Crystal & Symmetry & System & Method & D(E) averaged from about 0.2 eV below to about 0.2 eV above E$_{F}$ [states/eV per atom] \\
\hline
LaAl$_{2}$Si$_{2}$ & P$\bar{3}$m1 & lattice parameters set to MgAl$_{2}$Si$_{2}$ values & sX-LDA & 0.326 \\
Ti$_{2}$VMo$_{2}$ & R$\bar{3}$m & - & MS0 & 1.248 \\